Within r2SCAN+rVV10, Rb2TlCaBr5 (P4/mmm) is found to have a NN Ca–Br separation of 2.72 Å, a NN Tl–Br separation of 3.15 Å and a NN Rb–Br separation of 3.43 Å.
Within DFT-r2SCAN, ZnPtY (Cmcm, #63) is found to have a NN Pt–Zn separation of 2.70 Å and a NN Y–Pt separation of 2.91 Å.
Mg2MnRhAs2 (Ibam) was studied in DFT-r2SCAN, where its NN Mn–As separation equals 2.53 Å, its NN Rh–As separation equals 2.64 Å and its NN Mg–As separation equals 2.67 Å.
ErCeK<sub>2</sub>Se<sub>4</sub> (P2/m, #10) was studied in r2SCAN+rVV10, where its NN Er–Se separation equals 2.86 Å, its NN Ce–Se separation equals 2.96 Å and its NN K–Se separation equals 3.24 Å.
Within DFT-r2SCAN, Zn<sub>2</sub>IrCa<sub>2</sub> (Immm, #71) is found to have a NN Ir–Zn separation of 2.54 Å and a NN Ca–Zn separation of 3.11 Å.
Within DFT-r2SCAN, VP<sub>4</sub> (vanadium tetraphosphide) (C2/m, #12) is found to have a closest P–P contact distance of 2.20 Å and a NN V–P separation of 2.39 Å.
ThRbSe<sub>2</sub>Cl (P2<sub>1</sub>/m, #11) was studied in r2SCAN+rVV10, where its NN Th–Cl separation equals 2.68 Å, its NN Th–Se separation equals 2.86 Å and its NN Rb–Cl separation equals 3.23 Å.
NiCuP (F-43m) was studied in DFT-r2SCAN, where its NN Cu–P separation equals 2.30 Å and its NN Ni–P separation equals 2.30 Å.
SnK<sub>2</sub>S<sub>4</sub> (C2/m, #12) was studied in r2SCAN+rVV10, where its closest S–S contact distance equals 2.09 Å, its NN Sn–S separation equals 2.32 Å and its NN K–S separation equals 3.15 Å.
Within r2SCAN+rVV10, P<sub>4</sub>N<sub>3</sub>Cl<sub>11</sub> (R3, #146) is found to have a NN P–N separation of 1.55 Å, a NN P–Cl separation of 1.98 Å and a closest Cl–Cl contact distance of 3.04 Å.
Mg<sub>3</sub>CaGe<sub>2</sub> (C2/m, #12) was studied in DFT-r2SCAN, where its NN Mg–Ge separation equals 2.62 Å and its NN Ca–Ge separation equals 3.25 Å.
C14H13BClF2N3O (P-1) was studied in r2SCAN+rVV10, where its NN C–H separation equals 1.08 Å, its NN C–N separation equals 1.32 Å, its NN C–O separation equals 1.33 Å, its closest C–C contact distance equals 1.36 Å, its NN B–F separation equals 1.38 Å and its NN C–Cl separation equals 1.73 Å.
Al<sub>8</sub>Au<sub>5</sub>Y<sub>2</sub>Si<sub>2</sub> (Cmmm, #65) was studied in DFT-r2SCAN, where its closest Si–Si contact distance equals 2.39 Å, its NN Au–Si separation equals 2.41 Å, its NN Au–Al separation equals 2.57 Å and its NN Y–Si separation equals 3.08 Å.
CoCu<sub>7</sub>Sr<sub>4</sub>Ba<sub>4</sub>O<sub>24</sub> (Cm, #8) was studied in DFT-r2SCAN, where its NN Co–O separation equals 1.75 Å, its NN Cu–O separation equals 1.83 Å, its NN Sr–O separation equals 2.65 Å and its NN Ba–O separation equals 2.72 Å.
Within r2SCAN+rVV10, C12H30Cl3CoN6 (R-3) is found to have a NN N–H separation of 1.03 Å, a NN H–C separation of 1.09 Å, a NN N–Co separation of 1.99 Å and a NN H–Cl separation of 2.26 Å.
RbKNpBr6 (P-31c) was studied in r2SCAN+rVV10, where its NN Np–Br separation equals 2.77 Å, its NN K–Br separation equals 3.26 Å and its NN Rb–Br separation equals 3.38 Å.
Within r2SCAN+U, TiTaV2O6 (P1) is found to have a NN Ti–O separation of 1.94 Å, a NN Ta–O separation of 1.95 Å and a NN V–O separation of 2.09 Å.
Ce3Ru2In3 (C2/m) was studied in DFT-r2SCAN, where its NN Ce–Ru separation equals 2.24 Å, its NN Ru–In separation equals 2.77 Å, its closest In–In contact distance equals 3.24 Å and its NN Ce–In separation equals 3.28 Å.
Within r2SCAN+U+rVV10, C2H14Mn2N2O10P2 (P1) is found to have a NN H–O separation of 0.98 Å, a NN N–H separation of 1.03 Å, a NN H–C separation of 1.09 Å, a NN P–O separation of 1.53 Å and a NN Mn–O separation of 2.10 Å.
Ba2Zn5Si (Cmcm) was studied in DFT-r2SCAN, where its NN Zn–Si separation equals 2.51 Å, its closest Zn–Zn contact distance equals 2.57 Å and its NN Ba–Zn separation equals 3.26 Å.
C<sub>10</sub>H<sub>10</sub>Br<sub>6</sub>N<sub>2</sub>O<sub>2</sub>U (P-1, #2) was studied in r2SCAN+rVV10, where its NN U–Br separation equals 2.81 Å.
IrOsEuSi<sub>2</sub> (I-4m2, #119) was studied in DFT-r2SCAN, where its NN Ir–Si separation equals 2.39 Å, its NN Os–Si separation equals 2.39 Å and its NN Eu–Si separation equals 3.22 Å.
Within DFT-r2SCAN, Rb<sub>5</sub>SbO<sub>5</sub> (C2/c, #15) is found to have a NN Sb–O separation of 1.96 Å and a NN Rb–O separation of 2.70 Å.
Ru<sub>2</sub>NiHf<sub>3</sub> (P4/mmm, #123) was studied in DFT-r2SCAN, where its NN Hf–Ni separation equals 2.76 Å and its NN Hf–Ru separation equals 2.79 Å.
KTl(CN)<sub>4</sub> (potassium tetracyanothallate(III)) (I4<sub>1</sub>/a, #88) was studied in DFT-r2SCAN, where its NN C–N separation equals 1.16 Å, its NN Tl–C separation equals 2.20 Å and its NN K–N separation equals 2.98 Å.
Within DFT-r2SCAN, PuGaSrO<sub>5</sub> (C2/c, #15) is found to have a NN Ga–O separation of 1.85 Å, a NN Pu–O separation of 2.09 Å and a NN Sr–O separation of 2.45 Å.
Within r2SCAN+rVV10, RaH<sub>4</sub>P<sub>2</sub>O<sub>4</sub> (Ccce, #68) is found to have a NN H–P separation of 1.41 Å, a NN P–O separation of 1.51 Å and a NN Ra–O separation of 2.85 Å.
SnSc<sub>5</sub>S<sub>4</sub> (I4/m, #87) was studied in DFT-r2SCAN, where its NN Sc–S separation equals 2.59 Å and its NN Sc–Sn separation equals 2.69 Å.
Within r2SCAN+rVV10, GaLa<sub>2</sub>CaN (P4/mmm, #123) is found to have a NN Ca–N separation of 2.41 Å, a NN La–N separation of 2.53 Å and a NN La–Ga separation of 3.49 Å.
Within DFT-r2SCAN, LaAs<sub>2</sub> (lanthanum diarsenide) (I4<sub>1</sub>/amd, #141) is found to have a closest As–As contact distance of 2.51 Å and a NN La–As separation of 3.08 Å.
Within r2SCAN+rVV10, Rb3La2SmS6 (C2/m) is found to have a NN Sm–S separation of 2.84 Å, a NN La–S separation of 2.91 Å and a NN Rb–S separation of 3.33 Å.
MoNb<sub>2</sub>Hf (Immm, #71) was studied in DFT-r2SCAN, where its NN Nb–Mo separation equals 2.73 Å and its NN Hf–Mo separation equals 2.88 Å.